Simulation summary

1. I-doped wurtzite CdS (P6₃mc) with 6.25% of the S sites replaced by I (1.2×10²¹ cm⁻³), periodic array of neutral dopants, at the undoped r2SCAN+rVV10 lattice, no spin-orbit coupling: TASK on r2SCAN geometries (remark: the same calculation in HSE06 missed its lab check) free-carrier optical mass for light polarised along c (rigid-band host, equal electron concentration) 0.495 m_0, optical effective mass for E ⊥ c (pure host, rigid bands, equal electron count) 0.549 m_0
2. CdS:Cl (wurtzite, P6₃mc) with Cl replacing 1.39% of the S atoms (2.8×10²⁰ cm⁻³), periodic array of neutral dopants, at the undoped r2SCAN+rVV10 lattice, no spin-orbit coupling: LAK on r2SCAN geometries (remark: the same calculation in HSE06 missed its lab check) free-carrier optical mass for light polarised along c (rigid-band host, equal electron concentration) 0.300 m_0, optical effective mass for E ⊥ c (pure host, rigid bands, equal electron count) 0.325 m_0